DFT results

Task: estimate the DFT (PBEsol) result for GaB3As4 in #160.
Answer: formation energy 0.04 eV/atom

Q: What does r2SCAN meta-GGA give for NiRh2Al5 in Pmm2 (remark: doubtful: it includes the strain energy of another functional's geometry)?
A: The formation energy is -0.62 eV/atom.